Within GGA-PBEsol, La substituting for Sr in SrYIr4 [F-43m] (1 in 4) is found to have a substitution energy of -1.29 eV.
Within optB88-vdW, a neutral Pt vacancy (site 2 of 4) in Zr2Pt9Sn [P4/mmm] (24-atom cell) is found to have a near-Fermi-level density of states (DOS, window half-width ≈ 0.4 eV) of 0.254 states/eV per atom.
The (100) face of silver thioarsenate (Ag3AsS4) [I-42m] (11.3 Å film) was studied in HSE06, where its E_vac − E_CBM equals 4.56 eV.
Within PET-OMat-S (machine-learned potential), Al1 As2 Hf4 Zr2 [Amm2] is found to have a transverse sound velocity vt of the polycrystalline aggregate of 2.328 km s⁻¹ and a θD^el of 285.7 K.
Within LDA, the (001) face of V1 W2 [I4/mmm] (13.9 Å film) is found to have a calculated bandgap energy of 0.00 eV.
Within r²SCAN, Ge(Si) (next to 2 Hf, 2 Mo and 2 Pt) in Hf1 Mo1 Pt4 Si6 [Pm] (1 in 12) is found to have an a of 5.541 angstrom, a lattice constant b of 3.558 angstrom, a cell parameter along the c axis of 9.397 angstrom, a ⟨dNN⟩ (dopant site, 6-fold coordination) of 2.567 angstrom and a ΔV/V (per-atom volumes) of 0.599 %.
Be1 Cl6 Ge1 K2 [R3] was studied in GGA-PBEsol (remark: doubtful), where its volume equals 29.4 A^3/atom.
A sheet of TaSn3S2Se6 [P2/m] (1 layer) was studied in r²SCAN+D3(BJ)+SOC (remark: doubtful), where its electron work function equals 5.43 eV.
A 2D sheet of Ga1 Ge1 Sb1 Se1 [P3m1] (2 layers) was studied in optB86b-vdW (remark: doubtful), where its E_vac − E_CBM equals 4.85 eV.
Within GGA-PBEsol, the (100) face of Au3 Pd2 Sn2 [C2/m] (4.6 Å film) is found to have a surface energy per unit area of 1.18 J/m².
Within MACE-MPA-0 (machine-learned potential), Sb(Se) (site 1 of 6) in a sheet of Mo4 S4 Se6 W1 (1 in 12) is found to have a substitution energy of 1.49 eV.
Within GGA-PBEsol, In2 S1 Te1 [Pmn21] is found to have a formation energy from the elements of -0.36 eV atom⁻¹.
Within SevenNet-l3i5 (machine-learned potential), the (11-20) face of C3 Cr2 N1 Ti2 [R-3m] (5.9 Å film) is found to have a surface energy per unit area of 2.28 J/m².
Within r²SCAN+D3(BJ)-ATM+SOC, In substituting for Al (next to 2 As and 2 P) in Ga2AlP2As [Pmm2] (1 in 4) is found to have a calculated widest DOS gap near the Fermi level EF of 1.597 eV and a calculated ε(lowest unoccupied) − ε(highest occupied) of 1.597 eV.
V(Se)^{0} (site 2 of 3) in Ge3 S2 Se3 Sn2 [Cm] (30-atom cell) was studied in GGA-PBEsol, where its average outward movement of the atoms coordinating the defect site equals -0.224 angstrom and its maximum displacement of a host atom from its unrelaxed position equals 1.337 angstrom.
Within N12, Pb(In) in Al1 In3 O8 Zn2 [R-3m] (1 in 6) (remark: doubtful) is found to have a net magnetic moment of the simulation cell (spin only) of 0.001 μB and a largest on-site spin moment of 0.000 μB.